Calculated properties

tetragonal ordered Mg₀.₂Cd₀.₈Te in #119; r2SCAN+rVV10; donor level depth EC − ED (hydrogenic model) 17.9 meV; hydrogenic donor radius 41.6 Å; effective static dielectric constant seen by a point charge 9.7